First-principles data

At the r²SCAN level, Sc substituting for Cd in CdP2 (space group Pna21) (1 in 16) shows a cell length a of 9.954 Å, a lattice parameter b of 5.442 Å, a length of lattice vector c of 5.195 Å, an average of the 4 shortest interatomic distances from the doping site of 2.605 Å and a lattice volume change on a per-atom basis of 0.282 %. At the GW (G0W0@r²SCAN) level, a neutral gallium vacancy (V_Ga) in gallium niobate (space group I41md, #109) (36-atom cell) shows a calculated gap between the highest occupied and lowest unoccupied levels of 1.346 eV. At the TASK level, a zirconium substitutional on copper (Zr_Cu) in dicalcium cuprate (space group Immm, #71) (20% Zr) shows a DOS near EF (about ±0.4 eV) of 0.241 states/eV per atom. At the PET-OMat-S (machine-learned potential) level, NiCu (space group C2/m, #12) shows a cell volume per atom of 11 Å3/atom. According to r²SCAN, Fe substituting for Pd in PdIn (space group Pm-3m) (6.25% Fe) has a DOS near EF (about ±0.4 eV) of 0.350 states/eV per atom, a spin polarization ratio near the Fermi energy of -5.59 % and a highest spin moment of any atom of 2.662 μB. At the rMS-RPBEl level, VMo2 (space group P21/m, #11) (remark: doubtful: it includes the strain energy of another functional's geometry) shows a formation energy from the elements of -0.1 eV/atom. At the r²SCAN+SOC level, a potassium substitutional on strontium (K_Sr) (13-fold site) in BaSr3Zn2 (space group P4mm, #99) (1 in 12) shows a DOS near EF (about ±0.4 eV) of 0.893 states/eV per atom. At the HSE level, a neutral nitrogen vacancy (V_N) (site 4 of 4) in HfZr6N7 (space group C2/m, #12) (28-atom cell, from the pure elements) (remark: doubtful: it includes the strain energy of another functional's geometry) shows an energy of formation of 3.2 eV. At the MS0 level, the (010) surface of SrRh2Bi2 (space group P21/m) (4.7 Å film) shows a work function φ of 3.4 eV. According to WC, the diyttrium carbide electride(10-11) surface (space group R-3m, #166) (15.2 Å film) (remark: doubtful: it includes the strain energy of another functional's geometry) has a γ_surf of 1.4 J/m^2. At the r²SCAN+SOC level, the (110) surface of MgCu2In (space group Fm-3m) (8.9 Å film) (remark: doubtful) shows a DOS near EF (about ±0.2 eV) of 0.293 states/eV per atom. At the r²SCAN level, Ir2AlInO8 (space group P-1, #2) shows a mean Al–neighbor distance (6 nearest neighbors) of 1.924 Å. At the HSE03 level, a neutral aluminum vacancy (V_Al) (next to 8 Al, 1 Ca and 5 Ni) in CaNi5Al7 (space group Imm2, #44) (26-atom cell) shows a DOS near EF (about ±0.4 eV) of 0.370 states/eV per atom. According to GGA-PBEsol, an antimony substitutional on arsenic (Sb_As) in Sc4GeAsTe2 (space group P2/m, #10) (1 in 4) has a DOS near EF (about ±0.4 eV) of 0.344 states/eV per atom. At the GGA-PBEsol level, Li2Sr2AsP (space group Pmc21, #26) (remark: doubtful) shows a static dielectric constant of 19. According to DFT-LDA, the (110) surface of IrRhZnSi (space group F-43m) (8.4 Å film) (remark: doubtful: it includes the strain energy of another functional's geometry) has a γ_surf of 2.0 J/m^2. According to SevenNet-0 (machine-learned potential), Sn5PbO8 (space group P2/m) (remark: doubtful: it relaxed to a cell whose proportions differ from the given one's by over 8%) has a formation energy from the elements of -1.3 eV/atom. At the GGA-PBEsol level, Pd8SnSb2 (space group C2/m) shows a DOS near EF (about ±0.4 eV) of 0.408 states/eV per atom, a GH of 36.99 GPa, a Young's modulus (Voigt–Reuss–Hill average) of 102.9 GPa, a Hill-averaged Poisson ratio of 0.391, a longitudinal wave velocity of the polycrystalline aggregate of 4.286 km s⁻¹ and a polycrystalline shear wave velocity of 1.815 km s⁻¹. At the SOGGA level, CsCuF3 (space group P4/mbm, #127) shows a net magnetic moment μ of 0.0 μB per atom. According to r²SCAN+D3(BJ), H2HgNCl (space group Pmma) has a calculated band gap of 3.0 eV. At the PET-OMAD-S (machine-learned potential) level, CsGaBr4 (space group Pnma) shows a cell volume per atom of 38 Å3/atom. As measured, bulk Ti2Co (Fd-3m) has a band gap of 0 eV (a metal, no gap). At the HSE level, the Ti2Co(100) surface (space group I4/mcm, #140) (5.8 Å film) shows a calculated band gap of 0.0 eV. At the GGA-PBEsol level, a neutral C vacancy (site 3 of 4) in ZrSi2C3 (space group Pmm2) (48-atom cell, from the pure elements) shows an energy of formation of -0.3 eV. According to r²SCAN+D3(BJ), a neutral lithium interstitial defect (Li_i) in VB2F8 (space group C2/m, #12) (33-atom cell) has a maximum displacement of a host atom from its unrelaxed position of 1.385 Å. According to optB88-vdW, a neutral manganese vacancy (V_Mn) in Rb3MnH5 (space group I4/mcm, #140) (36-atom cell, from the pure elements) (remark: not the ground state; doubtful: it includes the strain energy of another functional's geometry) has an energy of formation of 0.2 eV. At the r²SCAN+SOC level, LaCuIn (space group P31m, #157) shows a DOS near EF (about ±0.4 eV) of 0.601 states/eV per atom. According to r²SCAN+rVV10, the Co5Se8(001) surface (space group F-43m, #216) (4.8 Å film) has a DOS near EF (about ±0.2 eV) of 0.693 states/eV per atom. At the r²SCAN level, the MnBiSe2Br(001) surface (space group Pnma, #62) (12.7 Å film) (remark: not the ground state) shows an electron affinity of 3.9 eV. According to GGA-PBEsol, BaSrSnGeN4 (space group I-4) has a hole effective mass mh* harmonically averaged over directions of 1.017 m_e, a GH of 39.59 GPa, a Young's modulus (Voigt–Reuss–Hill average) of 104.6 GPa, an elastic constant C11 of 216.5 GPa, an elastic constant C12 of 66.24 GPa and an elastic constant C13 of 76.88 GPa. At the PET-MAD-S 1.6 (machine-learned potential) level, a lead substitutional on gallium (Pb_Ga) (site 2 of 5) in In3Ga5As7Sb (space group P1, #1) (1 in 10) shows a substitution energy E_sub of 1.3 eV. At the r²SCAN level, the (001) surface of Au4Cu (space group I4/mmm) (9.7 Å film) shows a mean nearest-neighbour distance of 2.760 Å, a slab thickness d between the centres of the outermost atoms of 7.667 Å and a shortest interatomic contact of 2.678 Å. According to r²SCAN+rVV10, Cr2AlInSe6 (space group Cm) has a me* of 0.78 m_e.